Simulation summary

Task: estimate the a mean-field microkinetic model on rev-vdW-DF2 (worse than guessing on published processes) result for three-step thermal ALD of rhodium on the Rh(111) surface with a Rh(hfacac)(CO)2–HI–H2 pulse sequence (doses: 10 Pa for 2 s then 100 Pa for 10 s then 100 Pa for 10 s, with 5 s purges, hfac: hexafluoroacetylacetonate) (remark: this model missed its lab check; the model has no sink for the precursor's carbon, so any that stays limits growth; by-products leave only because the model's crowding weakens their binding; self-limited growth).
Answer: net growth per cycle (GPC) of Rh at 200 °C 2.6 atoms/nm² and net growth per cycle (GPC) of Rh at 300 °C 3.6 atoms/nm²